ωB97X-D3(BJ) run on gas-phase reaction MoO2Br2 + Si(NH2)(OSiH3)3 → MoO(OSi(OSiH3)3)(NH2)Br2, second reactant: a molecular model of an amino group on oxide; surface modeled: silicon oxynitride (remark: the new group bends back onto the metal, which a surface may not allow) finished: Hirshfeld atomic charge q(Mo) in the product = 0.87 e, partial charge on the reaction-site silicon of the product (Hirshfeld) = 0.58 e